transition-state theory on r2SCAN+rVV10 predicts that the reaction O-H* + MoO2Br2 → O-MoO2Br* + HBr at a full inhibitor layer of acetic acid (bound by AcOH + OH* → C2H3O2* + H2O; 3.4 per nm²) on amorphous SiO2 with 4.1 OH/nm² (1.45 nm² periodic slab, gas held at 10 Pa) (remark: not checked against measurements; one patch of a glass that a learned potential made; the slab has a lower form; with estimated vibrations) has a log10 of the net turnover frequency in s⁻¹ at 250 °C, neglecting competing reactions of -6.8, a log10 of the net turnover frequency in s⁻¹ at 400 °C, neglecting competing reactions of -5.5 and a log10 of the net turnover frequency in s⁻¹ at 550 °C, neglecting competing reactions of -4.6.